Simulation summary

We ran dielectric-dependent range-separated hybrid r2SCAN on the adjacent Re_Mo–O_Te complex in free-standing monolayer 2H-MoTe2 (remark: such values missed their lab check) and found that its transition level above valence band (+1/0) is 0.89 eV, its transition level below conduction band (+1/0) is 1.02 eV, its transition level relative to the vacuum level (+1/0) is -4.51 eV, its transition level above valence band (0/-1) is 1.64 eV, its transition level below conduction band (0/-1) is 0.26 eV and its transition level relative to the vacuum level (0/-1) is -3.75 eV. When the recoil ejection of H from the surface of pristine Ge(100) in the p(2×2) buckled-dimer reconstruction after an uptake of 3.1 HF nm⁻² (1.28 nm² slab at 0 K, H launched along the outward normal from 0.12 Å below the top atom, 1 bond to substrate Ge) is calculated with PBEsol on r2SCAN geometries (remark: the same calculation in r2SCAN missed its lab check on differences between elements' cohesive energies), the frozen-atom removal energy (to take neutral H far away with every atom frozen) is 3.14 eV. When the band of the rock of CH3 bonded to N (mixed with the antisymmetric N-C stretch of CH3 bonded to N; the 3rd highest in wavenumber of 3 such; 6 modes per cell) at the reacting site after the step O-H* + HfCp(NMe2)3 → O-Hf(NMe2)3* + CpH on α-cristobalite SiO2(101) with a single-silanol density of 4.9 nm⁻² (slab model with a cell area of 1.6 nm²) is calculated with DFT (PBEsol) (remark: not checked against measurements; the product may have lower forms; rough, from few k-points), the infrared intensity (per cell, summed over both in-plane directions) is 63 km/mol. We ran r2SCAN meta-GGA on a Ti atom occupying a Ga lattice site paired with a Si atom occupying a Ga lattice site (Ti_Ga–Si_Ga) in β-Ga2O3 (charge +1, at a 4-fold site of Ga and a 6-fold site of Ga, Cs symmetry, local vibrational mode: the 4th highest of 4, mostly of atoms other than the defect's Si) (remark: may lie within the host's longitudinal optical band) and found that its share of the mode's kinetic energy (on an O 1.66 Å from the defect's Si) is 0.41, its share of the mode's kinetic energy (on an O 1.65 Å from the defect's Si, the highest in share of 3 such) is 0.19, its share of the mode's kinetic energy (on an O 1.65 Å from the defect's Si, the 2nd highest in share of 3 such) is 0.16, its share of the mode's kinetic energy (on an O 1.65 Å from the defect's Si, the 3rd highest in share of 3 such) is 0.15 and its share of the mode's kinetic energy (on the defect's Si) is 0.03. We ran r2SCAN on HSE06 geometries on an Os atom occupying an Al lattice site (Os_Al) in alpha-Al2O3 (charge 0, spin 1/2, about C3 symmetry, nucleus: Al with 6 O at 1.85 to 1.99 Å, 3.55 Å from the atom with the most spin, mean of 3 alike) and found that its quadrupole coupling eQVzz/h of ²⁷Al is -3.47 MHz and its net spin on the atom (in its Voronoi cell) is 0.002 electrons. When P on In's site next to Sn on In's site in zinc-blende InP (space group F-43m) (charge +1, Cs symmetry, local vibrational mode: the highest of 11) is calculated with HSE06 at r2SCAN's lattice, the harmonic wavenumber (64-site cell, one k-point) is 418 cm-1. We ran rev-vdW-DF2 on the band of the symmetric N-H stretch of weakly hydrogen-bonded NH2 bonded to Si (one mode per cell) at the reacting site after the step N-H* + SiMe3(NMe2) → N-SiMe3* + HNMe2 on amorphous Si3N4 at surface coverages of 4.3 nm⁻² for NH2 and 4.3 nm⁻² for NH (slab model with a cell area of 1.2 nm²) (remark: such values missed their lab check in r2SCAN+rVV10; one small patch, and a learned potential made the glass; the product may have lower forms) and found that its harmonic wavenumber is 3312 cm-1. We ran HSE06 hybrid DFT on an Y atom occupying an Al lattice site paired with a Ge atom occupying an Al lattice site (Y_Al–Ge_Al) in 2H-AlN (charge 0, spin 1/2, about C1 symmetry, nucleus: Ge with 4 N at 1.91 to 1.96 Å, part of the defect and with the most spin) (remark: this charge is never the stable one; the sign means little, as η is near 1) and found that its quadrupole coupling eQVzz/h of ⁷³Ge is 23.4 MHz and its field-gradient asymmetry η is 0.95.